Computed values

Calculations on one impact of a neutral 25 eV Xe atom on initially bare Si(100), with buckled dimers (p(2×2)), after adding 13.5 F per nm² (incident along the normal, aimed at a point 0.1 Å from the highest Si atom, on a line that passes 1.30 Å from F 0.8 Å above the top and 1.50 Å from F 0.6 Å above the top, slab at 0 K, depths below the host's highest atom, negative above it) with r2SCAN molecular dynamics (remark: the slab is thin for this impact; one trajectory, not a mean) yield a projectile depth d(t = 1.3 fs) of -4.15 Å, a projectile depth d(t = 11.6 fs) of -3.52 Å, a projectile depth d(t = 22.4 fs) of -2.88 Å, a projectile depth d(t = 33.8 fs) of -2.23 Å, a projectile depth d(t = 44.3 fs) of -1.75 Å and a projectile depth d(t = 49.6 fs) of -1.57 Å.